Formula & Space group & System & Theory & Remark & Result \\
\hline
gas-phase reaction BMe2(SiCl3) → BMe2 + SiCl3 & - & - & PBE0-D3(BJ) & not checked against measurements & bond dissociation enthalpy at 298 K 358.9 kJ/mol; reaction entropy at 298 K and 1 bar 168 J/(mol K) \\
β-Si$_{3}$N$_{4}$ & - & B$_\text{Si}$–H$_\text{i}$, charge 0, C1 symmetry, local vibrational mode: the 4th highest of 4, in a phonon gap & r2SCAN & its lab check passed, but had no case like this; may lie within the host's longitudinal optical band & harmonic wavenumber 777 cm-1; harmonic wavenumber (D in place of the defect's H) 764 cm-1 \\
substitutional Ag on the In site in freestanding InSe monolayer & - & - & r2SCAN+rVV10 & a lower bound, as the guest's own compounds aren't counted; not checked against measurements & formation energy when neutral (In-rich, with Ag from fcc Ag) 2.06 eV; formation energy when neutral (Se-rich, with Ag from fcc Ag) 0.86 eV \\
otherwise adsorbate-free Si(001)-(2×1) & - & reaction SiCl2* → SiCl* + Cl* (decomposition of an adsorbed fragment; the group's Cl moves to a surface Si atom that is two bonds from its site) bridging the two atoms of one dimer (Si and Si), 2.36 nm² cell & HSE06-D3(BJ)//r2SCAN+rVV10 & not checked against measurements; a state with two lone dangling bonds may have a lower, spin-polarized form & reaction energy 0.01 eV \\
AlB2-type TiB$_{2}$ & No. 191 & r2SCAN structure & HSE06 + Boltzmann transport with a constant mean free path & not checked against measurements & transverse orbital magnetoresistance Δρ/ρ (averaged over three axes, with field times mean free path at 100 T nm) 2.3 %; transverse orbital magnetoresistance Δρ/ρ (averaged over three axes, with field times mean free path at 1000 T nm) 90 %; longitudinal orbital magnetoresistance Δρ/ρ (averaged over three axes, with field times mean free path at 100 T nm) 1.8 %; longitudinal orbital magnetoresistance Δρ/ρ (averaged over three axes, with field times mean free path at 1000 T nm) 48 % \\
antipolar Hf$_{0.5}$Zr$_{0.5}$O$_{2}$ (orthorhombic, Pbca, No. 61) with cation-site occupancies of 6.25% Al and 6.25% Ga and a compensating O-site vacancy fraction of 3.12% & - & stress-free, one quasi-random Hf14Zr14Al2Ga2O62 cell & r2SCAN+rVV10 & - & mean Bader charge of Al 2.60 e; mean Bader charge of Hf 2.72 e; mean Bader charge of Zr 2.68 e; mean Bader charge of Ga 1.97 e; mean Bader charge of O -1.37 e \\
clean Si(001)-2×1 capped by two atomic layers of Ge & - & reaction PH3(g) → PH2* + H* (dissociative adsorption) at the two atoms of one dimer (bare Ge and bare Ge), 2.36 nm² cell & transition-state theory on HSE06-D3(BJ)//r2SCAN+rVV10 & r2SCAN+rVV10 missed its lab check on barriers & log10 of the rate of crossing the barrier in s⁻¹ (from the gas at 1 Torr, per free site, 400 °C) 2.7; log10 of the rate of crossing the barrier in s⁻¹ (from the gas at 1 Torr, per free site, 600 °C) 2.7; log10 of the rate of crossing the barrier in s⁻¹ (from the gas at 1 Torr, per free site, 800 °C) 2.7; log10 of the rate of crossing the barrier in s⁻¹ (from the gas at 1 Torr, per free site, 1000 °C) 2.7; log10 of the rate constant of crossing the barrier in s⁻¹ (from the adsorbed state, 400 °C) 4.8; log10 of the rate constant of crossing the barrier in s⁻¹ (from the adsorbed state, 600 °C) 6.5 \\
PtAl & P213 & free-standing 0.98 nm thick (100) film, 8 atomic layers, both faces Al/Pt-terminated and cut 0.92 Å above the next Al/Pt layer, 300 K, current along the more conductive in-plane <100> axis & RPBE on rescaled r2SCAN geometries & not checked against measurements & ballistic conductance per width (Fermi level shifted by -0.2 eV) 4.72 G₀/nm; ballistic conductance per width (Fermi level shifted by -0.1 eV) 5.17 G₀/nm; ballistic conductance per width (Fermi level shifted by +0.1 eV) 5.25 G₀/nm; ballistic conductance per width (Fermi level shifted by +0.2 eV) 4.24 G₀/nm \\
In-Ga-Zn oxide (amorphous, 5:1:6 metal atomic ratio) & - & Ga atom (with a share of the trapped electrons; neighbours O at 1.82, 1.91, 2.02 and 2.03 Å; nearest metal In at 2.85 Å; 1.67 Å from the defect) at an O vacancy (charge 0; the missing O was bonded to 1 In, 1 Ga and 2 Zn; nearest metals Ga at 1.7 Å, In at 1.8 Å, Zn at 1.9 Å, Zn at 2.8 Å and Zn at 2.9 Å) & r2SCAN & not checked against measurements; a learned potential made the glass; with the core hole its sign may differ & initial-state Ga 1s binding-energy shift (relative to its element's mean in the defect-free film) 0.19 eV; initial-state Ga 1s binding-energy shift (relative to the same atom without the defect) 0.39 eV \\
bare a-InGaZnO$_{4}$ & - & surface O atom (bonded to H, Ga and In; 0.1 Å below the adsorbate-free surface's top heavy atom) beside reacted HF (split into F (on In and Zn) and H (on O)), coverage 0.86 per nm² & r2SCAN+rVV10 & one small patch, and a learned potential made the glass; other products may be lower & bond length O-H 0.96 Å; bond length O-Ga 1.91 Å; bond length O-In 2.13 Å \\
bare Co(0001) & - & ordered monolayer of the thiol C11H24OS (R-SH → RS* + ½ H2, R = 11-hydroxyundecyl), 4.76 molecules per nm², 1 per cell & r2SCAN+rVV10 on rev-vdW-DF2 geometries & not checked against measurements & reaction energy per molecule (from the uncoated surface and the gas, negative if favourable) -2.64 eV; work function of the uncoated surface 5.12 eV \\
gas-phase NiBr homolysis to Ni and Br & - & - & PBE0-D3(BJ)//ωB97X-D3(BJ) & not checked against measurements; includes a large, rough spin-orbit shift & bond dissociation energy at 0 K 3.31 eV \\
anatase-phase TiO$_{2}$ in which silicon replaces 1 of the titanium atoms in 8 formula units & - & stress-free, space group P-42m, the ideal anatase cell's axes a ≤ b & r2SCAN+rVV10 & this method missed its lab check & soft-mode frequency along a 273 cm-1; soft-mode frequency along b 273 cm-1; soft-mode frequency along c 240 cm-1; soft-mode share of the ionic permittivity along a 0.31; soft-mode share of the ionic permittivity along b 0.31; soft-mode share of the ionic permittivity along c 0.11 \\
TiNI$_{3}$(ads) → TiNI$_{2}$(ads) + I(ads) on TiN(100) with mixed N/Ti termination & - & - & r2SCAN+rVV10//rev-vdW-DF2 & the same calculation in rev-vdW-DF2 missed its lab check & activation barrier from the adsorbed reactant 0.34 eV \\
(01$\bar{1}$2) InF$_{3}$ surface & - & reaction In* + 3 F* + 2 HBr(g) → In vacancy + InFBr2(g) + 2 HF(g) at a top In atom (originally bonded to 6 F), 1.17 nm² cell & ωB97M-V//r2SCAN+rVV10 & r2SCAN+rVV10 missed its lab check on which materials etch & overall reaction energy per atom removed 3.14 eV \\
3C-SiC & No. 216 & v$_\text{Si}$–H$_\text{i}$, 3C polytype, charge 0, spin 3/2, about C3v symmetry, nucleus: Si with 4 C at 1.88 to 1.89 Å, 4.61 Å from the atom with the most spin, mean of 3 alike & PBEsol on HSE06 geometries & a state with opposed spins is lower; not HSE06's ground state & net spin on the atom (in its Voronoi cell) 0.008 electrons \\